Calculated properties

orthorhombic CoPdCu (space group Imm2) by DFT-PBEsol -> density 10.33 g/cm³, mean distance to the nearest neighbour 2.551 Å, lattice constant a 2.632 Å, lattice constant b 3.593 Å, lattice constant c 7.780 Å, mean distance from the Pd site to its 12 nearest neighbours 2.594 Å
orthorhombic Y₃NbO₇ (space group Cmcm) by r2SCAN+D3(BJ)-ATM -> calculated band gap 3.3 eV
Ga3AlAs2Sb2 (space group R3m) by GAM -> bulk modulus 45 GPa
hexagonal V₄AuC₂P (space group P6̄m2) by DFT-PBEsol -> density of states within about 0.2 eV of the Fermi level 0.655 states/eV per atom, shear modulus (Hill average) 103.4 GPa, Young's modulus (Hill average) 268.7 GPa, elastic constant C11 358.3 GPa, elastic constant C12 124.9 GPa, elastic constant C13 171.0 GPa
delta′-dititanium nitride (space group I4₁/amd), (100) plane strained biaxially by -3%, remaining dimensions unchanged by DFT-r2SCAN -> density of states within about 0.2 eV of the Fermi level 0.432 states/eV per atom, energy relative to the unstrained cell 34.42 meV/atom, mean in-plane stress, positive in tension -15.70 GPa
orthorhombic Sc₂TiS₄ (space group Cmmm) by DFT-PBEsol (remark: without LO-TO splitting) -> top optical phonon 375 cm-1
Zr3Ga (space group Pm-3m) by HISS -> density of states within about 0.2 eV of the Fermi level 0.577 states/eV per atom, mean Fermi velocity 4.267 10⁵ m/s
hexagonal InAlO₂ (space group P6₃/mmc) by DFT-r2SCAN -> shear modulus (Hill average) 102.2 GPa, Young's modulus (Hill average) 255.2 GPa, elastic constant C11 341.4 GPa, elastic constant C12 94.57 GPa, elastic constant C13 45.47 GPa, elastic constant C33 470.9 GPa
rhombohedral CrB₃ (space group R3̄m), at the lattice parameters of WB₃ by DFT-r2SCAN -> mean distance to the nearest neighbour 1.867 Å, mean distance from the Cr site to its 12 nearest neighbours 2.333 Å
monoclinic AuBiO₂ (space group C2/m) by r2SCAN+D4 -> mean electron mass 0.32 m_e
monoclinic Rb₄Au₂HCl (space group P2/m) by LMBJ (remark: doubtful) -> hole mass (harmonic mean over directions) 1.737 m_e
tetragonal Mo₅Ru (space group P4/mmm), at the lattice parameters of Ta₅Ru by DFT-PBEsol -> resistivity times mean free path, ρλ (along c) 13.94 10⁻¹⁶ Ω m²
rhombohedral SrAu₃ (space group R3̄m) by DFT-PBEsol -> density of states within about 0.2 eV of the Fermi level 0.329 states/eV per atom, mean Fermi velocity 7.808 10⁵ m/s, shear modulus (Hill average) 21.57 GPa, Young's modulus (Hill average) 57.91 GPa, elastic constant C11 136.7 GPa, elastic constant C12 76.43 GPa
ScTiCu4In2 (space group P4/mmm) by DFT (LDA) -> volume 15 Å³/atom
hexagonal BaAu₂ (space group P6/mmm), at the lattice parameters of BaCu₂ by DFT (LDA) (remark: without LO-TO splitting) -> top optical phonon 256 cm-1
tetragonal SrRh₂As₂ (space group I4/mmm) by vdW-DF3-opt1 -> density of states within about 0.2 eV of the Fermi level 0.667 states/eV per atom